Calculated properties

CaGeO3 perovskite (Pnma), Se substituting for O (4-fold site), 1 in 24
functional: HSE06 hybrid DFT
substitution energy: 6.21 eV

Cd2HgMgTe4 (#38), cadmium-site indium (In_Cd), 1 out of 8
functional: GGA-PBEsol
substitution energy: 0.81 eV

GeSi2Sn (#10), silicon-site aluminum (Al_Si) (next to 1 Ge and 3 Si), 1 out of 16
functional: r2SCAN meta-GGA
substitution energy: -0.39 eV

Co4Ga3Mg (#166), gallium-site germanium (Ge_Ga) (8-fold site), 1 out of 12
functional: MACE-MPA-0 (machine-learned potential)
substitution energy: 0.09 eV

CuNbRu (#107), niobium-site hafnium (Hf_Nb), 1 out of 9
functional: r2SCAN meta-GGA
substitution energy: -0.78 eV

STeTi (#10), tellurium-site selenium (Se_Te), 1 out of 8
functional: DFT-LDA
remark: doubtful: it includes the strain energy of another functional's geometry
substitution energy: -0.62 eV

HfSSe3Ti, titanium-site gallium (Ga_Ti) in a sheet, 1 out of 6
functional: PET-OMat-S (machine-learned potential)
substitution energy: 2.61 eV

Pt3Si5TiV (#156), platinum-site iron (Fe_Pt) (site 3 of 3), 1 out of 9
functional: r2SCAN+rVV10
remark: doubtful: it includes the strain energy of another functional's geometry
substitution energy: 0.36 eV

Ti5C3Si2 (R-3m), W substituting for Ti (site 1 of 3), 1 in 20
functional: PET-OMAD-S (machine-learned potential)
substitution energy: 0.99 eV

Pd2Pt9Ti (#123), palladium-site indium (In_Pd), 1 out of 4
functional: r2SCAN meta-GGA
substitution energy: -1.39 eV

La2Pd3AuP4 (C222), Te substituting for P (site 2 of 3), 1 in 12
functional: r2SCAN+SOC
remark: doubtful: it includes the strain energy of another functional's geometry
substitution energy: 1.33 eV

CTi2 (#141), titanium-site antimony (Sb_Ti), 1 out of 16
functional: TM
remark: doubtful: it includes the strain energy of another functional's geometry
substitution energy: 2.80 eV

CdMgSe4Zn2 (#121), selenium-site phosphorus (P_Se), 1 out of 16
functional: r2SCAN+D4
substitution energy: 2.43 eV

Al4Zr2C5 (#166), bismuth substitutional on aluminum (site 1 of 2), site fraction 1/12
functional: PET-OMat-S (machine-learned potential)
substitution energy: 3.97 eV

BiO2Y2 (#139), bismuth-site tin (Sn_Bi), 1 out of 5
functional: r2SCAN+SOC
remark: doubtful: it includes the strain energy of another functional's geometry
substitution energy: 0.58 eV

Ga2PdY (#63), gallium-site tin (Sn_Ga), 1 out of 16
functional: GGA-PBEsol
substitution energy: 0.11 eV

La4Sn3 (#220), tin-site antimony (Sb_Sn), 1 out of 12
functional: PBEsol+D3(BJ)
remark: doubtful: it includes the strain energy of another functional's geometry
substitution energy: -0.89 eV

SiW2 (#140), silicon-site tin (Sn_Si), 1 out of 8
functional: HSE06 hybrid DFT
substitution energy: 4.26 eV

Au4GaLa2Si3 (#115), silicon-site lead (Pb_Si) (4-fold site), 1 out of 12
functional: WC
remark: doubtful: it includes the strain energy of another functional's geometry
substitution energy: 0.78 eV

Nb3Au2 (I4/mmm), Ag substituting for Au, 1 in 10
functional: r2SCAN-L
remark: doubtful: it includes the strain energy of another functional's geometry
substitution energy: 0.61 eV

MoNTa (#129), tantalum-site antimony (Sb_Ta), 1 out of 8
functional: r2SCAN meta-GGA
remark: doubtful
substitution energy: 5.18 eV

Pt6ScZn (#123), zinc-site gallium (Ga_Zn), 1 out of 4
functional: BEEF-vdW
substitution energy: -0.45 eV

PPd5Sn (#123), tin-site germanium (Ge_Sn), 1 out of 4
functional: r2SCAN meta-GGA
substitution energy: 0.70 eV

Cu2CdSiS4 (Pmn21), Ta substituting for Cd, 1 in 4
functional: MS-PBEl
remark: doubtful: it includes the strain energy of another functional's geometry
substitution energy: 2.82 eV